Simulation summary

C7H8S in P21, (010) biaxial strain, ε∥ = +3.6%, ε⊥ = 0
functional: r2SCAN+D4
average electron effective mass: 1.50 m_e